First-principles data

DFT-PBE run on Ca3MgF8 (space group Cmmm), (010) in-plane biaxial strain of -3% finished: volume = 12 Å³ per atom